Q: What does r2SCAN meta-GGA give for TiZnBi2O6 [No. 146]?
A: The density is 8.15 g/cm³, the energy above competing phases is 31 meV/atom and the cohesive energy is 4.74 eV/atom.